DD-PBE0 gives rhombohedral Cs2Na2HgSb2 (space group #166) (on the lattice of Cs2Na2HgAs2) a theoretical energy gap of 1.88 eV.

HISS+SOC gives rhombohedral Sr3Be3SbAs2H3 (space group #146) a theoretical energy gap of 2.30 eV.

HSE06 predicts that cubic Be3ZnSe4 (space group #215) (at 4 GPa) has a theoretical energy gap of 3.49 eV.

evGW0@PBEsol predicts that cubic barium oxide (BaO) (space group #216) has a theoretical energy gap of 3.67 eV. When BaO (Fm-3m) is measured, the band gap is 4.2 eV (single crystal).

HSE06 predicts that CsK2Sb (space group Fm-3m) has a theoretical energy gap of 1.60 eV. Experiment gives it a band gap of 1.0 eV (cubic, p-type photocathode).

HSE03 gives trigonal MgHgZn2Se4 (space group #156) a theoretical energy gap of 1.14 eV.

LDA (VWN) predicts that hexagonal LaCuIn (space group #194) has a theoretical energy gap of 0.00 eV.

r²SCAN predicts that Sn3Pb2Si3 (space group P3m1) has a theoretical energy gap of 0.00 eV.

PBEsol predicts that hexagonal Au2Al (space group #194) has a theoretical energy gap of 0.00 eV. Measurements on Au2Al (phase not stated) find a band gap of 0 eV (metallic, no gap).

mBJ predicts that tetragonal RuIn3 (space group #136) (+1.6% uniaxial strain along [110]) has a theoretical energy gap of 0.24 eV.

HSE06 predicts that rhombohedral CaHgBr2 (space group #166) (on the lattice of CaHgI2) has a theoretical energy gap of 3.95 eV.

LDA gives rhombohedral CsLi2As (space group #166) a theoretical energy gap of 0.39 eV.

HSE06 gives tetragonal ScHfAl (space group #129) a theoretical energy gap of 0.00 eV.

r2SCAN+D3(BJ) gives Cs2SeI4 (space group I4/mmm) (+2.4% biaxial strain in the (001) plane, other dimensions held) a theoretical energy gap of 1.79 eV.

HSE06 predicts that orthorhombic sodium tetrachloromercurate (Na2HgCl4) (space group #65) has a theoretical energy gap of 3.77 eV.

DSH gives rhombohedral ordered Sn0.5Ge1.5O3 (space group #146) a theoretical energy gap of 4.73 eV.